1. the reaction Zr(MeCp)(CH3)* → Zr(MeCp)* + CH3* on Si-terminated ZrSi2(021) (axes c < a < b): rev-vdW-DF2 Zr-C distance in the transition state (breaking bond) 3.22 Å, magnitude of the transition state's imaginary frequency (rigid slab) 46 cm-1, net Bader charge on the adsorbate in the transition state 0.26 e, zero-point correction to the forward barrier 0.01 eV
2. scission of Zr(C2H5)F3* into ZrF3* and C2H5* on Al-terminated ZrAl3 (110) in the D0₂₃ (ZrAl3-type) structure: rev-vdW-DF2 Zr-C distance in the transition state (breaking bond) 3.88 Å, magnitude of the transition state's imaginary frequency (rigid slab) 128 cm-1, net Bader charge on the adsorbate in the transition state -1.52 e, zero-point correction to the forward barrier -0.04 eV